DFT results

r²SCAN predicts that a (100)-oriented monoclinic AgV3O8 surface (space group P2_1/m) (outermost layer O, subsurface O and VO) has a change in distance of the outermost O atoms from the slab midplane on relaxation of -0.08 Å.
r²SCAN with HSE06 band edges predicts that Ge on the Si site in monoclinic Zn2GeSiN4 (space group P2_1) (atomic chemical potentials pinned by the products of host decomposition) has an E_f(q = 0, EF = E_VBM) of 0.16 eV.